Calculated properties

formula  symmetry  system  method  result
K5Mo4SbO16  P-1, no. 2  spin-restricted  DFT-r2SCAN  volume per atom 16.6 Å³/atom
ScPSe  Pnma, no. 62  -  DFT-PBEsol  ρ_calc 4.89 g cm⁻³; energy above the convex hull of competing phases -40 meV per atom; density of states at the Fermi level 0.10 per eV per atom
(12-32)-oriented ordered In1.5Al0.5O3 surface  R-3, no. 148  -  DFT-r2SCAN  surface energy 1.47 J m-2
Rb2SrTaO3N  Pc, no. 7  -  r2SCAN+rVV10  ρ_calc 6.09 g cm⁻³; energy above the convex hull of competing phases 98 meV per atom; cohesive energy of the solid 5.33 eV/atom
(11-23)-oriented Sc5Pd4Pt5ZnSn4 surface  R3m, no. 160  -  DFT-r2SCAN  surface energy 1.26 J m-2
TaNi2Ru  P4/mmm  (221) surface, no spin  DFT-PBEsol  surface energy 2.98 J m-2
TiCuAuIn  I-4m2  (112) surface  RPBE  DFT (RPBE) adsorption energy for H* -0.25 eV
Rh2Ge3Te3  Cc, no. 9  -  r2SCAN+rVV10  magnetization M 0.00 μ_B/atom